Computed values

free-standing (010) slab of antipolar orthorhombic (Pbca) ZrO₂ with 6 cation layers, indices defined for lattice constants 10.1, 5.3, 5.1 Å, nothing adsorbed
functional: one-shot HSE06 on r2SCAN+rVV10 orbitals and geometries
remark: this method missed its lab check; the k-mesh can miss a band edge
ionisation energy (from the bulk band edge, mean of both faces): 9.68 eV

a free-standing (100) film of 6 cation layers cut from monoclinic (P21/c) Hf0.5Zr0.5O2, Hf and Zr in alternate planes, with 2 HCl taken up on each face per 27 Å² cell
functional: r2SCAN+rVV10
remark: the same calculation in HSE06 missed its lab check; sensitive to the arrangement of H; the k-mesh can miss a band edge
ionisation energy (from the bulk band edge, mean of both faces): 8.63 eV

a free-standing (100) film of 8 cation layers cut from tetragonal (P42/nmc) HfO2, indexed on a 3.6 × 3.6 × 5.2 Å cell, with 3 NH3 taken up on each face per 37 Å² cell
functional: one-shot HSE06 on r2SCAN+rVV10 orbitals and geometries
remark: not checked against measurements; some molecules are loosely bound and turn easily; sensitive to the arrangement of H; the k-mesh can miss a band edge
ionisation energy (face with the higher vacuum level): 5.55 eV
ionisation energy (face with the lower vacuum level): 5.49 eV
electron affinity (face with the higher vacuum level): 0.81 eV
electron affinity (face with the lower vacuum level): 0.75 eV
calculated band gap (counting any surface states): 4.74 eV